Simulation summary

rev-vdW-DF2 with HSE06 band edges run on CuAu-I Ga₀.₅Al₀.₅As, arsenic-site tin, atomically ordered alloy, each species in equilibrium with its pure elemental phase (remark: not checked against measurements) finished: formation energy (E_F = E_g/2) = 1.93 eV, equilibrium charge state for a mid-gap Fermi level = -1 e
LAK + Landauer transport run on C at the Σ11 (113) symmetric tilt boundary about [11̄0] in fcc Rh, interstitial solute, N/A = 8.35 nm⁻² (remark: the same calculation in r2SCAN missed its lab check on pure metals' clean boundaries) finished: excess specific resistance relative to the clean boundary = 0.241 fΩ m², area-normalized resistance = 0.427 fΩ m², mean electron reflectivity = 50.4 %, Landauer conductance per unit cross-sectional area = 1.182 ×10¹⁵ S/m²
HSE06 (partly with r2SCAN force constants) + T-matrix and Boltzmann transport run on 4H-SiC (P63mc), vacancy on C's site, 4H polytype, quasi-cubic (k) C site, charge +2, no free-carrier scattering, averaged over directions (remark: the same calculation in r2SCAN missed its lab check on dopants that give free carriers; the defect's scattering is probably a little low; from a small supercell, whose images affect the defect strongly; a lower structure may have been missed; this charge state may not be the stable one) finished: lattice thermal conductivity (LTC) with 1 × 10^17 defects/cm^3 at T = 300 K = 469 W/mK, 300 K lattice thermal conductivity at a defect density of 1E18 cm-3 = 448 W/mK, phonon thermal conductivity at 300 K and a defect density of 1 × 10¹⁹ cm⁻³ = 354 W/mK, lattice thermal conductivity at 300 K for a defect concentration of 1 × 10²⁰ cm⁻³ = 191 W/mK
DFT-r2SCAN run on amorphous In-Zn-O with In:Zn = 1:1, O atom (bonded to 2 In and 2 Zn; to 3 In and 1 Zn without the defect; 2.50 Å from the defect) at an O vacancy (charge 0; the missing O was bonded to 2 In and 1 Zn; nearest metals Zn at 1.7 Å, In at 1.7 Å, In at 2.1 Å, In at 3.2 Å and In at 3.4 Å) (remark: such values missed their lab check; a learned potential made the glass) finished: ¹⁷O QCC (C_Q) = 2.70 MHz, asymmetry parameter η of the electric field gradient tensor = 0.37
rev-vdW-DF2 run on reaction EtCpH* → (EtCp)* + H* on Co/Si-terminated CoSi2(110), EtCpH: 1-ethylcyclopentadiene finished: TS C···H distance (bond cleavage) = 1.70 angstrom, TS imaginary mode frequency with a frozen slab (absolute value) = 853 cm-1, net QTAIM charge on the adsorbate in the transition state = -2.33 e, E_ZPE(TS) − E_ZPE(IS) = -0.16 eV
HSE06 + Boltzmann transport with a constant mean free path run on TlCu₂Se₂ (I4/mmm), DFT-r2SCAN optimised crystal structure (remark: not checked against measurements) finished: orbital contribution to the transverse MR ratio (3-axis avg., B·λ = 100 T·nm) = 0.97 %, orbital contribution to the transverse MR ratio (3-axis avg., B·λ = 1000 T·nm) = 38 %, orbital Δρ/ρ (B ∥ I, three-axis average, Bℓ = 100 T nm) = 0.59 %, orbital Δρ/ρ (B ∥ I, three-axis average, Bℓ = 1000 T nm) = 22 %
r2SCAN with semicore states run on amorphous InGaZnO4 of low density (5.53 g/cm³), O atom (bonded to 2 In and 1 Zn at 1.86 to 2.10 Å), defect-free, quenched sample 5 (remark: such values missed their lab check; a learned potential made the glass) finished: ¹⁷O QCC (C_Q) = 4.59 MHz
rev-vdW-DF2 run on MoOCl₄ adsorbed on bare TiSi₂(001), Strukturbericht type C54, coverage 0.64 × 10¹⁴ cm⁻², molecular state (remark: not checked against measurements; partly dissociated, with a bond stretched by over 18%; the thin slab distorts; the surface is metastable, as it has a lower form; at best metastable, as a reacted form is lower in r2SCAN+rVV10) finished: E_ads (negative for stable adsorption) = -6.40 eV
DFT-r2SCAN run on amorphous phase of In-Ga-Zn-O with 5:1:3 cation stoichiometry, In atom (bonded to 5 O at 2.05 to 2.20 Å), quenched, defect-free, sample ID 3 (remark: such values missed their lab check, which had only other elements; a learned potential made the glass) finished: ¹¹⁵In quadrupole coupling C_Q (eQV_zz/h) = -118 MHz, asymmetry parameter η of the electric field gradient tensor = 0.21
DFT-r2SCAN run on amorphous form of Ga₂O₃, Ga atom (bonded to 4 O at 1.82 to 1.86 Å), quenched, defect-free, sample ID 4 (remark: such values missed their lab check; a learned potential made the glass) finished: gallium-71 quadrupolar coupling C_Q = -6.5 MHz, asymmetry parameter η of the electric field gradient tensor = 0.30
DD-PBE0 run on nitrogen-on-oxygen substitutional defect in amorphous indium-gallium-zinc oxide (In:Ga:Zn molar ratio of 2:1:1), O site originally coordinated by three In atoms at 2.02, 2.06 and 2.12 Å (remark: a learned potential made the glass; not checked against measurements, and a related check on crystals missed; a single hole may be bound too weakly; one site in one model) finished: (+/0) defect level below the bottom of the conduction band = 0.69 eV, (0/-) defect level below the bottom of the conduction band = 0.98 eV, (+/0) defect level above the top of the valence band = 2.28 eV, (0/-) defect level above the top of the valence band = 1.99 eV
RPBE on r2SCAN+rVV10 geometries run on one strontium atom on an unsupported, defect-free monolayer of 1T-ZrS₂ (remark: the same calculation in r2SCAN+rVV10 missed its lab check; may not be converged) finished: saddle-point energy for permeation relative to the free atom = 1.47 eV
DFT (LDA) run on w-AlN:Y with Y at 8.33% of cation sites, (0001) film, -3% epitaxial strain, one Al₄₄Y₄N₄₈ SQS supercell (remark: the same calculation in r2SCAN+rVV10 missed its lab check) finished: optical dielectric constant normal to the c-axis = 4.74, electronic dielectric constant along [0001] = 4.98
B2GP-PLYP-D3(BJ)//ωB97X-D3(BJ) run on dissociative electron attachment to gas-phase WF producing W⁻ and F (remark: not checked against measurements) finished: thermochemical threshold E_th(0 K) = 4.46 eV
DFT-PBEsol run on La,Ce-codoped polar orthorhombic (Pca2_1) ZrO₂ with La on 6.25% and Ce on 3.12% of the cation sites and compensating vacancies on 1.56% of the O sites, zero stress, single Zr₂₉La₂CeO₆₃ SQS cell, homogeneous polarization switching with polar and spacer layers interchanged (remark: the same calculation in r2SCAN+rVV10 missed its lab check; real films switch at far lower fields) finished: intrinsic switching field from the maximum slope of the energy path, forward = 6.4 MV/cm, homogeneous-switching coercive field from the path's steepest slope, backward = 4.8 MV/cm
PBEsol on r2SCAN geometries run on Ta₂N (ditantalum nitride) (P3̄1m), tantalum-site tin (remark: not checked against measurements) finished: solution energy of Sn relative to bulk Sn and bulk Ta = 3.59 eV
r2SCAN + Boltzmann transport with a constant mean free path run on Sr₁₀Al₄Si₆O (Immm), crystal structure from r²SCAN, cell edges a, b, c in order of increasing length (remark: not checked against measurements) finished: orbital contribution to the transverse MR ratio (3-axis avg., B·λ = 100 T·nm) = 2.1 %, orbital contribution to the transverse MR ratio (3-axis avg., B·λ = 1000 T·nm) = 100 %, orbital Δρ/ρ (B ∥ I, three-axis average, Bℓ = 100 T nm) = 1.1 %, orbital Δρ/ρ (B ∥ I, three-axis average, Bℓ = 1000 T nm) = 34 %
transition-state theory on rev-vdW-DF2//r2SCAN+rVV10 run on bare Ru(0001), reaction RuCpEt(CO)2 → Ru(C5H5)Et(CO)* + CO* (RuCpEt(CO)2 = dicarbonyl(cyclopentadienyl)(ethyl)ruthenium) at a full inhibitor layer of acetic acid (bound by AcOH → C2H3O2* + ½ H2; 7.6 per nm²), 1.57 nm² cell, gas at 10 Pa (remark: not checked against measurements; a surface atom is drawn up, over an unknown barrier; from a constrained structure, not a true saddle; the final products' energy is unknown; the top may be a constrained point on the way into the layer; with estimated vibrations) finished: log₁₀ of the net reaction rate per surface site (s⁻¹) at 150 °C, side reactions ignored = -59.0, log₁₀ of the net reaction rate per surface site (s⁻¹) at 250 °C, side reactions ignored = -48.3, log₁₀ of the net reaction rate per surface site (s⁻¹) at 350 °C, side reactions ignored = -41.0
optB88-vdW//rev-vdW-DF2 run on SiCl3OH adsorbed on Mo/Si-terminated tetragonal MoSi2(110) (remark: the same calculation in rev-vdW-DF2 missed its lab check) finished: adsorption energy (negative values indicate binding) = -1.76 eV, ΔE_form (ref. H₂O(g), SiH₄(g), HCl(g), H₂(g)) = -5.16 eV
ωB97M(2)//PBE0-D3(BJ) run on gas-phase reaction SiH3(CH2Ph) → SiH2 + toluene (remark: the same calculation in ωB97M-V missed its lab check) finished: single-step enthalpy barrier at 298 K = 293.3 kJ mol⁻¹
r2SCAN+rVV10 run on ClF₃ on an otherwise clean Co(0001) surface, coverage 1.19 per nm², reacted: split into Cl (on Co) and 3 × F (on Co), 3 Cl-F bonds opened (remark: this method missed its lab check) finished: reactive adsorption energy relative to the gas-phase molecule (negative = exothermic) = -11.23 eV
rev-vdW-DF2 run on the reaction Mo(N(CH3)2)3* → Mo(N(CH3)2)2* + N(CH3)2* on Mo(111) (remark: this method missed its lab check) finished: activation barrier relative to the adsorbed reactant = 0.08 eV
ωB97M-V//ωB97X-D3(BJ) run on the gas-phase ion-pair formation e⁻ + Pd(allyl)H → Pd(allyl)⁺ + H⁻ + e⁻ (remark: not checked against measurements) finished: thermochemical threshold E_th(0 K) = 8.24 eV
DFT-HSE06 run on regular O atom near the interface of amorphous Al2O3 on β-Ga2O3(-201), 1.0 Å into the amorphous Al2O3 from interface 2, total charge +1, reaction: O-H → H on another O, sought towards the channel's middle (remark: one path at one site in one model; not checked against measurements) finished: forward activation energy = 0.81 eV, reverse barrier = 0.51 eV, reaction energy (negative = exothermic) = 0.30 eV